DFT results

AlB2 (P6/mmm) | AM05 | density of states within about 0.4 eV of the Fermi energy: 0.110 states/eV per atom
ZrRhAl5 (P4/mmm), neutral Rh-on-Zr antisite, 28-atom cell | r2SCAN+SOC | density of states within about 0.4 eV of the Fermi energy: 0.284 states/eV per atom
MgPbSSe (No. 187), neutral Se-on-Pb antisite defect, 32-atom cell | GW (G0W0 from PBE) | computed max. energy gap near E_F: 1.151 eV | computed occupied-unoccupied gap: 1.151 eV
Ge₃Si₇ (No. 119), neutral vacant Si site (site 1 of 4), 50-atom cell | r²SCAN | average outward relaxation of the first-neighbor shell around the defect: -0.132 Å | maximum host-atom displacement Δr_max: 0.157 Å
tetragonal perovskite potassium niobate | HSE | computed max. energy gap near E_F: 2.895 eV | computed occupied-unoccupied gap: 2.895 eV
Y₂CuZnAs₂O₂ (No. 115), neutral vacant As site, 32-atom cell | r2SCAN-L | density of states within about 0.4 eV of the Fermi energy: 0.218 states/eV per atom
RbVN2 (Fd-3m), neutral V vacancy, 32-atom cell, from the pure elements | AM05 (remark: doubtful: it includes the strain energy of another functional's geometry) | E_form: 11.38 eV
Sr₂Pb₄O₄Br₃Cl (No. 1) | DFT-LDA | computed band gap E_g: 2.19 eV